Crystal, System, Functional, Remark, "Fermi contact term of the C-13 hyperfine interaction on the highest-spin-density atom, charge state -1 [MHz]"
interstitial C near the interface of SiO2 on 4H-SiC(1-100), "1.0 Å into the amorphous SiO2 from interface 2, bonded to 1 C + 3 Si at charge +2, bonded to 1 C + 2 Si at charge -2", HSE06 hybrid DFT, one site in one model; this method missed its lab check, 65.5